Simulation summary

formula & symmetry & case & theory & remark & result & observed \\
\hline
UV₂O₆ & P3̄1m, trigonal & neutral O vacancy defect (Va_O), calculated in a cell of 27 atoms & r2SCAN & doubtful & density of states within about 0.4 eV of the Fermi energy 0.421 states/eV per atom; electron spin polarization in an energy window around EF 99.90 % & - \\
Cu₃AsSe₄ & I4̄2m, tetragonal & Nb incorporated on the Cu sublattice (Nb_Cu) (site 2 of 2), on 1 of 15 sublattice sites & BEEF-vdW & - & density of states within about 0.4 eV of the Fermi energy 0.387 states/eV per atom & - \\
Cu2InBi2Se2O4 & I4/mmm & - & HSE06 & - & density of states within about 0.4 eV of the Fermi energy 0.184 states/eV per atom & - \\
Sr₄YSe₅ & I4/m, tetragonal & Te incorporated on the Se sublattice (Te_Se) (next to 4 Sr and 2 Y), on 1 of 15 sublattice sites & PBEsol & - & density of states within about 0.4 eV of the Fermi energy 0.256 states/eV per atom & - \\
La₅Zn₃ & P4/mmm, tetragonal & - & PBEsol & - & density of states within about 0.4 eV of the Fermi energy 1.040 states/eV per atom & - \\
Ca₆AuZn₅ & Cmmm, orthorhombic & - & HSE06 & - & density of states within about 0.4 eV of the Fermi energy 0.541 states/eV per atom & - \\
MnNi₃ & P6₃/mmc, hexagonal & - & PBEsol & - & density of states within about 0.4 eV of the Fermi energy 1.296 states/eV per atom; electron spin polarization in an energy window around EF 15.44 %; max. atomic spin moment ms 2.907 μB & MnNi3 (Cu3Au type, ordered, Pm-3m): ordered moment 3.18 μB (for Mn, 298 K, neutron diffraction) \\
Ge3Sb2Se2Te4 & Cm & - & rVV10 & - & density of states within about 0.4 eV of the Fermi energy 0.284 states/eV per atom & - \\
Pt4S2Se3Te3 & Pm & I substituting for Te (site 2 of 3), 16.7% I & optB86b-vdW & - & density of states within about 0.4 eV of the Fermi energy 0.345 states/eV per atom & - \\
Y₆Sb₂As₃Te & P1̄, triclinic & - & PBEsol & - & density of states within about 0.4 eV of the Fermi energy 0.228 states/eV per atom & - \\
D022 TiAl₃ & - & Mg incorporated on the Ti sublattice (Mg_Ti), 11.1% Mg substitution & r2SCAN & - & density of states within about 0.4 eV of the Fermi energy 0.405 states/eV per atom & - \\
Sr2Cu3NiAs4 & P-4m2 & - & rev-vdW-DF2 & - & density of states within about 0.4 eV of the Fermi energy 0.422 states/eV per atom & - \\
La₃Pt₉ZnB₂ & P3̄m1, trigonal & - & r2SCAN & - & density of states within about 0.4 eV of the Fermi energy 0.219 states/eV per atom & - \\
BaScSi & P4/nmm, tetragonal & Pb incorporated on the Si sublattice (Pb_Si), on 1 of 8 sublattice sites & PBEsol & - & density of states within about 0.4 eV of the Fermi energy 0.831 states/eV per atom & - \\
Sr₂Rh₄ZnSn₃ & C222, orthorhombic & - & PBEsol & - & density of states within about 0.4 eV of the Fermi energy 0.465 states/eV per atom & - \\
La₃Cu₄Al₄ & I4̄2m, tetragonal & Ni incorporated on the Cu sublattice (Ni_Cu), on 1 of 12 sublattice sites & LDA & - & density of states within about 0.4 eV of the Fermi energy 0.619 states/eV per atom & - \\